Calculated properties

Formula  Space group  System  Functional  Remark  Formation energy E_f [eV]
Fe8Pt  I4/mmm  neutral Pt-on-Fe antisite (next to 12 Fe and 2 Pt), 27-atom cell, Fe-rich  optPBE-vdW  doubtful: it includes the strain energy of another functional's geometry  0.39
triclinic ordered Ga0.25Al0.75N  P-1  neutral aluminum-site vacancy (site 2 of 3), 32-atom cell, from the pure elements  PET-OMat-S (machine-learned potential)  -  7.24
Pb4SnS4Se  C2/m  neutral Sn interstitial, 30-atom cell, from the pure elements  DFT-r2SCAN  -  2.71
monoclinic MgGeNb2O8  Cm  neutral oxygen-site vacancy (site 4 of 8), 36-atom cell, from the pure elements  mBEEF  doubtful: it includes the strain energy of another functional's geometry  6.11
tetragonal Si11C  P-4m2  neutral carbon self-interstitial, 48-atom cell, Si-rich  rev-vdW-DF2  doubtful: it includes the strain energy of another functional's geometry  1.70
monoclinic Zn7S4Se3  Cm  neutral sulfur-site vacancy (site 1 of 4), 28-atom cell, from the pure elements  DFT (LDA)  doubtful: it includes the strain energy of another functional's geometry  4.35
tetragonal Ru4Pt3  I4/mmm  neutral ruthenium-on-platinum antisite defect (next to 8 Pt and 4 Ru), 35-atom cell, Ru-rich  PET-OMat-S (machine-learned potential)  -  0.35
RbLiAg2Br4  I222  neutral Ag-on-Rb antisite, 32-atom cell, from the pure elements  DFT-r2SCAN  -  3.95